Calculated properties

Q: What does DFT-PBEsol give for LaNaOTe (space group P4/nmm)?
A: The volume is 23 Å³ per atom.